bare TiN(100), reaction [C4H9S]* + MoO2(acac)2 → acac* + [C4H9S]MoO2(acac) (MoO2(acac)2 = bis(acetylacetonato)dioxomolybdenum) at a full inhibitor layer of butanethiol (bound by BuSH → C4H9S* + ½ H2; 5.6 per nm²), less one molecule per cell,, 1.78 nm² cell / r2SCAN+rVV10 (remark: not checked against measurements; a higher saddle may lie on the way; a structure isn't fully relaxed; from a constrained structure, not a true saddle; its electronic state is in doubt; the reference layer relaxed to a lower form) / activation barrier (from the adsorbed state): 2.68 eV
bare a-HfO2, reaction Mo(CO)6 → MoC6O6* (in which its C bonds to the surface's O), slab cell with a surface area of 1.19 nm² / rev-vdW-DF2//r2SCAN+rVV10 (remark: r2SCAN+rVV10 missed its lab check on barriers; one patch of a glass that a learned potential made) / activation barrier (from the adsorbed state): 0.45 eV / transition-state energy (relative to the separated reactants): -0.40 eV
Si(110), with one H on each top Si atom, reaction Ge2H6 → GeH2(GeH3)* + H* (opening one of the surface's Si-Si bonds), 1.25 nm² cell / r2SCAN+rVV10 (remark: this method missed its lab check on barriers; a higher saddle may lie on the way; other bonds change too) / activation barrier (from the adsorbed state): 2.37 eV / transition-state energy (relative to the separated reactants): 2.13 eV
a-SiO2 (4.1 Si-CH3/nm²), reaction RuCp2 → Ru(C5H5)* + C5H5* (opening one of the surface's Si-O bonds; RuCp2 = bis(cyclopentadienyl)ruthenium), slab cell with a surface area of 1.45 nm² / r2SCAN+rVV10 (remark: this method missed its lab check on barriers; may include the release of crowding strain; one patch of a glass that a learned potential made; the saddle may be that of another motion; the slab may have a lower form) / activation barrier (from the adsorbed state): 4.65 eV / transition-state energy (relative to the separated reactants): 4.10 eV
amorphous Si3N4 with 4.3 NH2 and 4.3 NH per nm², carrying the product of N-H* + Ru(EtCp)(NC4H4) → N-Ru(EtCp)* + pyrrole, reaction Ru(EtCp)* + H2 → RuH* + EtCpH, 1.16 nm² cell / rev-vdW-DF2//r2SCAN+rVV10 (remark: not checked against measurements; a lower path may exist; its edge-sharing tetrahedra may be unusually reactive; one patch of a glass that a learned potential made; the precursor's own reaction is doubtful; the saddle covers only part of the step; the slab has a lower form) / activation barrier (from the adsorbed state): 0.84 eV / transition-state energy (relative to the separated reactants): 0.73 eV
bare Ru(0001) slab, reaction Co(iPr-amd)2 → C16H33CoN4* + H* (by C-H scission; Co(iPr-amd)2 = bis(N,N'-diisopropylacetamidinato)cobalt), slab cell with a surface area of 1.57 nm² / rev-vdW-DF2//r2SCAN+rVV10 (remark: r2SCAN+rVV10 missed its lab check on barriers; the adsorbed molecule has a nearly broken bond) / activation barrier (from the adsorbed state): 0.45 eV
bare W(110), reaction WOCl4 → WOCl3* + Cl* at a full inhibitor layer of aniline (bound by aniline → C6H6N* + ½ H2; 2.7 per nm²), 1.48 nm² cell / optB88-vdW//r2SCAN+rVV10 (remark: not checked against measurements; from a constrained structure, not a true saddle; the adsorbed precursor is ionized, so this holds only at about one per cell) / activation barrier (from the adsorbed state): 0.50 eV